At the r2SCAN+rVV10 level, an unsupported 8-cation-layer Hf0.5Zr0.5O2 (100) slab cleaved from the tetragonal P42/nmc phase (indexing cell 3.6 × 3.6 × 5.2 Å, alternate-plane Hf/Zr order, substitution per face: 1 × (2 Cl for one O) per 37 Å²) (remark: not checked against measurements; the k-mesh can miss a band edge) shows an IP (average of both sides) of 8.25 eV, an electron affinity averaged over both surfaces of 4.35 eV and a calculated Eg (counting any surface states) of 3.9 eV.

According to TASK on r2SCAN geometries, Si3Ge (P-4m2) with As on 1.04% of the Si sites (3.8×10²⁰ cm⁻³) (ordered alloy, periodic array of neutral dopants, site beside 2 Si and 2 Ge, at the undoped r2SCAN lattice, site symmetry mm2, no spin-orbit coupling) (remark: the same calculation in HSE06 missed its lab check; another form is close in energy, and other methods may prefer it) has a calculated band gap change of the undoped host at the same electron concentration in a jellium background of -0.014 eV.

According to G0W0@ωB97X-D3(BJ)//ωB97X-D3(BJ), gaseous MoCp2(OH)2 (name: bis(cyclopentadienyl)dihydroxomolybdenum) (remark: not checked against measurements) has an ionisation energy of occupied level 19, counted from the highest, degenerate levels grouped of 22.8 eV, an ionisation energy of occupied level 20, counted from the highest, degenerate levels grouped of 27.1 eV, an ionisation energy of occupied level 21, counted from the highest, degenerate levels grouped of 27.5 eV and an ionisation energy of occupied level 22, counted from the highest, degenerate levels grouped of 27.8 eV.

At the harmonic transition-state theory on r2SCAN+rVV10//rev-vdW-DF2 level, the reaction Co(iPr-dad)2* → Co(iPr-dad)* + iPr-dad* on Co/Si-terminated CoSi(100) precovered with 15.4 Si per nm² (1.56 nm² cell, iPr-dad: 1,4-diisopropyl-1,4-diazabutadiene) (remark: the same calculation in rev-vdW-DF2 missed its lab check on clean surfaces' barriers; the surface itself rearranges; the layer rearranges into a higher form than its reference, and a lower one may exist; an adsorbed state may be short-lived; the barrier may be far too high, as the path may not begin at the reactant's lowest pose; the energy of spin polarization is rev-vdW-DF2's; the layer is metastable; only an estimate, as no saddle converged; the slab's lower magnetic state isn't used) shows a log10 of the reverse rate constant in s⁻¹ at 300 °C, per site at unit coverages of -20.1.

At the rev-vdW-DF2//r2SCAN+rVV10 level, the reaction O-H* + (O)2SiH(NMe2)* → (O)3SiH* + HNMe2 (later ligand exchange; following O-H* + SiH(NMe2)3 → O-SiH(NMe2)2* + HNMe2 and then O-H* + O-SiH(NMe2)2* → (O)2SiH(NMe2)* + HNMe2; the grafted Si is bonded to two O of the surface) on hydroxylated α-phase Al2O3(0001) at 15.3 bridging OH per nm² (computational cell spanning 1.37 nm^2) (remark: r2SCAN+rVV10 missed its lab check on barriers; a higher saddle may lie on the way; the by-product is still bonded) shows an E(TS) − E(adsorbed products) of 0.82 eV.

At the PBEsol on HSE06 geometries level, a nearest-neighbor Y_{Al}–V_{N} pair in aluminum nitride (AlN) (0 charge state, S = 1/2, symmetry close to Cs) shows a net unpaired spin on all aluminum atoms combined of 0.51 electrons, a net unpaired spin on all nitrogen atoms combined of 0.25 electrons and a net unpaired spin on all yttrium atoms combined of 0.24 electrons.

According to PBEsol ΔSCF on r2SCAN+rVV10 geometries, an O atom (bonded to N of the surface) of reacted O3 (split into O (on N) and O2 (on Si)) on amorphous Si3N4 with 4.3 F and 4.3 NH per nm² (coverage 0.86 per nm²) (remark: its lab check passed, but had no case like this; one small patch, and a learned potential made the glass; the surface is metastable, as it has a lower form; other products may be lower; less sure, as electrons probably drifted into a level that the hole pulls down) has an O 1s core-level binding energy (CLBE, from the surface's pre-adsorption vacuum level, aligned to one measured peak) of 537.64 eV.

According to ωB97M-V/SMD//B3LYP-D4, the aqueous oxidation of the Si-Si bond of SiH2-SiH2 in the ring SiH2(SiH2)4 (a cluster model of amorphous silicon) by H2O2 (3 additional explicit water molecules, 1 M etchant, single-step oxidation, alternative to the lowest pathway found) (remark: this method missed its lab check) has a Δ‡G at 25 °C (greatest increase from the reactants or any preceding local minimum) of 138.9 kJ mol⁻¹.

According to r2SCAN+rVV10, a 3-atom Pd cluster on α-cristobalite SiO2(101) with 2.4 OSiMe3 and 2.4 OH per nm² (remark: this method missed its lab check; reactions weren't searched for, so a lower one may exist) has a relative energy of the surface-bond-cleaving geometry versus the lowest-lying intact geometry of -0.61 eV.

According to r2SCAN+rVV10, the etch step (*Ge)(*GeF)GeF2 + H(g) → (*Ge)GeHF2 + *GeF• (H• breaking the Ge-Ge chain bond; once the site has reacted with 1 F2) on (110) surface of germanium with one F atop every top-layer Ge atom (in-plane supercell area: 1.36 nm2) (remark: not checked against measurements) has a reaction energy from the separated reactants to the product of -1.54 eV and an energy of reaction at the most stable site found, referenced to the separated reactants of -1.61 eV.

According to r²SCAN, V_{Si} in zircon (ZrSiO4) (spin-polarized, total moment 1 μB at charge state -1 and 0 μB at charge state -2, not the lowest-energy structure but a metastable one at charge state -2) (remark: one charge is never the lowest (negative U); one vibration describes it poorly; such values missed their lab check) has a Huang–Rhys factor for lattice relaxation after the charge-state change -2 → -1, evaluated in charge state -1 of 69, an effective phonon energy at charge -1, -1/-2 configuration coordinate of 23 meV, a Huang–Rhys factor for lattice relaxation after the charge-state change -1 → -2, evaluated in charge state -2 of 51, an effective phonon energy at charge -2, -1/-2 configuration coordinate of 29 meV, a full width at half maximum of the emission band at 0 K for electron capture at charge -1 of 0.48 eV and an emission FWHM at 0 K for hole capture in charge state -2 of 0.48 eV.

At the r2SCAN+rVV10 level, a BaTiO3–BaZrO3 perovskite superlattice with (001) orientation (1/1 cation-layer sequence, zero-stress relaxation, Amm2 phase) (remark: not checked against measurements) shows a mean bond distance around Ba of 2.903 Å, a shortest Ba–ligand distance of 2.821 Å, an effective coordination number (ECoN) of Ba of 11.8, a max. Ba displacement from ideal site of 0.12 Å, a mean bond distance around Ti of 1.909 Å and a shortest Ti–ligand distance of 1.843 Å.

According to r²SCAN, an In atom (with a share of the trapped electrons; neighbours O at 2.14, 2.27, 2.28, 2.37 and 2.38 Å; nearest metal Zn at 2.76 Å; 1.83 Å from the defect) at an O vacancy (charge 0; the missing O was bonded to 2 In and 2 Zn; nearest metals Zn at 1.6 Å, Zn at 1.8 Å, In at 1.8 Å, In at 2.5 Å and Zn at 3.7 Å) in amorphous 3:1:1 indium-gallium-zinc oxide (remark: not checked against measurements; a learned potential made the glass; with the core hole its sign may differ) has an initial-state indium 1s core-electron binding energy minus its mean value in the film without defects of 0.47 eV and an In 1s binding energy shift without final-state effects, relative to the same atom in the absence of the defect of 0.31 eV.

At the RPBE//rev-vdW-DF2 level, the reaction Cu(CF3C(O)CC(CF3)O)(hfac)* → Cu(hfac)* + CF3C(O)CC(CF3)O* on Al/Cu-terminated η2-CuAl(001) (axes b < c < a) (hfac: hexafluoroacetylacetonate) (remark: only an estimate, as no saddle converged) shows a barrier height from the adsorbed reactant to the transition state of 0.83 eV.

According to collision theory for hard spheres 5 Å across, the gas-phase ligand-exchange reaction WH2Cl4 + BH3 → WH3Cl3 + BH2Cl (remark: not checked against measurements; no saddle was found, and the real rate may be far lower) has an upper bound on log10(k∞/cm³ molecule⁻¹ s⁻¹) at 100 °C of -9.2, an upper bound on log10(k∞/cm³ molecule⁻¹ s⁻¹) at 200 °C of -9.2, an upper bound on log10(k∞/cm³ molecule⁻¹ s⁻¹) at 300 °C of -9.1 and an upper bound on log10(k∞/cm³ molecule⁻¹ s⁻¹) at 400 °C of -9.1.

According to PBE0-D3(BJ)//ωB97X-D3(BJ), the gas-phase dissociative ionization e⁻ + SbH2(OSiMe3) → SbH(OSiMe3)⁺ + H + 2 e⁻ (remark: not checked against measurements) has a thermodynamic energy threshold E_thr at 0 K of 10.14 eV.

According to LAK on r2SCAN geometries, an O atom (bonded to 1 In and 2 Ga; 2.49 Å from the defect) at an O vacancy holding two H (charge 0; as two H on metals; the missing O was bonded to 1 In, 1 Ga and 1 Zn; nearest metals Ga at 1.8 Å, Zn at 1.9 Å, In at 2.2 Å, Ga at 3.2 Å and Ga at 3.5 Å) in amorphous 3:2:1 indium-gallium-zinc oxide (remark: such values missed their lab check; a learned potential made the glass) has a ¹⁷O quadrupole coupling C_Q (eQV_zz/h) of 5.56 MHz.

At the RPBE level, Cl diffusion along the coincidence interface of Cu(111) with Ta-terminated trigonal Ta2N(0001) (matched at 13:9 surface cells, rotated by 13.9°, Ta2N strained by -1.2% and -1.2%) (remark: the same calculation in r2SCAN missed its lab check; an idealized interface) shows an Ea along [-101], with any defect formation energy included of 1.44 eV, an Ea along [1-21], with any defect formation energy included of 1.44 eV, an activation energy in the easiest direction minus the bulk value of 0.19 eV and an Ea,gb(min) − Ea,bulk + ΔE_seg of -0.66 eV.

According to r²SCAN, In_{N} in molybdenum mononitride (MoN) (space group No. 62) has a net Bader charge of indium of -0.13 e, a magnetic moment on the In atom of 0 μ_B, a defect relaxation volume of 17.9 Å^3, a shortest indium-molybdenum distance of 2.45 Å and a shortest indium-nitrogen distance of 2.82 Å.

At the HSE06 on r2SCAN geometries level, an O atom (bonded to 3 Ga; 3.28 Å from the defect) at interstitial H (charge +1; as a hydroxyl; nearest metals Ga at 2.3 Å, Zn at 2.3 Å, Ga at 2.7 Å, Ga at 3.0 Å and Ga at 3.6 Å) in Ga-Zn-O in the amorphous phase (Ga:Zn at. ratio 5:1) (remark: such values missed their lab check; a learned potential made the glass) shows a ¹⁷O quadrupole coupling C_Q (eQV_zz/h) of 5.68 MHz.

At the PBE0-D3(BJ) on r2SCAN+rVV10 geometries level, the reaction Si-Si + HBr → Si-Br + H-Si of one molecule with one Si-Si bond in a-Si:H supercell of composition H12Si108 (hydrogen atomic fraction 10%) (scission of a representative 2.35 Å Si–Si bond, attacked end attached to 4 Si, leaving end to 4 Si at 98°, 100° and 102° relative to the scissile bond) (remark: a learned potential made the glass; the molecule splits at another bond first) shows a calculated cell bandgap at the Γ point after the reaction of 2.24 eV.

According to r2SCAN-D4/SMD//B3LYP-D4 with no outer waters, the aqueous equilibrium [VO(H2O)5]²⁺ + HPO4²⁻ ⇌ [VO(HPO4)(H2O)4] + H2O (ligand, in any protonation state: phosphate) (remark: the same calculation in ωB97M-V/SMD missed its lab check; the method's mean absolute error on like measurements is 10.1 log units) has a binding constant expressed as log10 K at 25 °C of 22.2.

According to r²SCAN, a nearest-neighbor Al_{Ga}–Hf_{Ga} pair in monoclinic gallium oxide (defect charge +1, Ga site with CN = 6, host d(Ga–O) = 1.94–2.07 Å) (remark: such values missed their lab check) has an O 1s binding energy shift relative to defect-free bulk in the initial-state approximation (single atom 1.2 Å from the defect centre) of 0.55 eV, an O 1s binding energy shift relative to defect-free bulk in the initial-state approximation (single atom 1.4 Å from the defect centre) of 0.40 eV, an initial-state EB(defective) − EB(pristine) for O 1s, averaged over 2 atoms 2.4 Å from the defect center of 0.24 eV, an initial-state O 1s core-level binding-energy shift relative to the perfect crystal (single atom 2.6 Å from the defect center, lower value of the 2 inequivalent sites at that distance) of 0.41 eV, an O 1s BE(defective) − BE(pristine), initial state only, single atom, higher-valued of 2 kinds of site at 2.6 Å from the defect centre of 0.61 eV and an O 1s binding energy shift relative to defect-free bulk in the initial-state approximation (single atom 3.2 Å from the defect centre) of 0.13 eV.

At the PBEsol on r2SCAN+rVV10 geometries level, a (101) superlattice of rutile TiO2 and GeO2 (1 and 3 cation planes in turn, stress-free, space group P21/c, the ideal rutile cell's axes) (remark: not checked against measurements) shows an average a-axis dynamical effective charge of oxygen of -2.34 e, a mean Born effective charge Z*bb of O of -2.34 e and an average Born effective charge of O along the c axis of -2.55 e.

At the HSE level, an O vacancy with added 2 H near the interface of orthorhombic Hf0.5Zr0.5O2(100) on amorphous SiO2 (0.6 Å into the amorphous SiO2 from interface 1) (remark: one site in one model; shallow levels aren't counted; the passivant doesn't stay bonded at the defect; includes a wider rearrangement of the stack) shows a lowest-energy charge state with the Fermi level at the valence-band maximum of orthorhombic Hf0.5Zr0.5O2 of 4 e and a stable charge q for EF at the CBM of orthorhombic Hf0.5Zr0.5O2 of 0.00 e.

At the TASK on r2SCAN geometries level, heavily doped BAs (F-43m) with 1.56% substitution of B by Mg ([Mg] = 5.7×10²⁰ cm⁻³) (neutral dopants in a periodic supercell, undoped r2SCAN lattice parameters, without SOC) (remark: not checked against measurements) shows a number of valence-band holes per acceptor of 1.

At the r2SCAN+rVV10 level, a shorted capacitor of polar (Pca21) HfO2 (001) between W(110) electrodes (8 cation planes thick, bcc W strained to fit the film, abrupt single-domain model, polarization counted from cubic fluorite, polarized from bottom to top, with one O moved from the film's outermost layer into the electrode at the top interface, one per 79 Å², neutral cell, planes counted from the interface that the polarization points away from) (remark: not checked against measurements) shows a mean net Bader charge on the cations of cation layer 7 of 2.65 e and a mean net Bader charge on the cations of cation layer 8 of 2.20 e.

At the TASK on r2SCAN geometries level, MgZnO2 (Pmc21) with 6.25% of the Zn sites occupied by Ce (1.3×10²¹ cm⁻³) (ordered alloy, neutral dopants in a periodic supercell, undoped r2SCAN lattice parameters, without SOC) (remark: the same calculation in HSE06 missed its lab check) shows an EF − E_VBM of 4.721 eV and an increase in the optical absorption threshold energy of 0.953 eV.

According to r2SCAN with semicore states, a Zn atom (bonded to 4 O at 1.91 to 2.09 Å) in In-Zn-O in the amorphous phase (In:Zn at. ratio 1:2) (sample 3, generated by quenching, no defect introduced) (remark: such values missed their lab check; a learned potential made the glass) has a ⁶⁷Zn C_Q of 26.9 MHz.

According to r2SCAN with a full core hole, an O atom (neighbours Ga at 1.86 Å (which has 4 O), Ga at 1.87 Å (4 O), Ga at 1.94 Å (5 O)) in In-Ga-O in the amorphous phase (In:Ga at. ratio 1:5) (undefected host, quenched structure no. 3, broadening width 1 eV, energies corrected to reproduce the experimental peak in ZnO) (remark: not checked against measurements; a learned potential made the glass) has an O K-edge absorption cross section at the 1st of 3 peaks of 1.08 Mb, a X-ray absorption cross-section σ at the 2nd of 3 O K-edge peaks of 1.16 Mb and an oxygen K-edge X-ray absorption cross section at peak 3 of 3 of 1.04 Mb.

According to ωB97M-V/SMD//B3LYP-D4, the aqueous oxidation of the Si-H bond of SiH(GeH3)2-H (a cluster model of SiGe) by H2SO5 (3 further explicit waters, etchant at 1 mol/L, its parts already together, one-step oxidation) (remark: this method missed its lab check) has a reactant-complex free energy at 25 °C, referenced to the free reactants of 31.9 kJ mol⁻¹ and a Gibbs free energy change from the separated reactants to the product complex at 25 °C of -396.5 kJ mol⁻¹.

According to RPBE, interphase-boundary diffusion of O along coincidence-matched Ir(111)/N-terminated WC-prototype TaN(0001) (16:13 supercell match, relative rotation 13.9°, with the strain (2.7% and 2.7%) applied to TaN) (remark: the same calculation in r2SCAN missed its lab check; an idealized interface; metastable, as the host can rebuild around the defect; some host atoms leave their sites in the lowest form) has a ΔE_seg (reference: most stable solute site in bulk Ir, negative = segregation favored) of -2.29 eV.